crystal, symmetry, system, theory, remark, ⁶⁹Ga isotropic hyperfine coupling [MHz], ⁶⁹Ga anisotropic hyperfine parameter b (A∥ = a + 2b) [MHz]
indium gallium zinc oxide, P2/m, "nitrogen substitutional on oxygen adjacent to antisite zinc on the gallium sublattice (N_{O}–Zn_{Ga}), Ga and Zn ordered in rows, charge +1, spin 1/2, on the O site with 2 Ga and 2 Zn at a mean 1.99 Å, about Cs symmetry, nucleus: Ga with 3 O at 1.84 Å and 1 N at 1.88 Å, 1.88 Å from the atom with the most spin", PBEsol on HSE06 geometries, this charge is never the stable one; the isotropic part lacks core polarization, -64.8, 2.17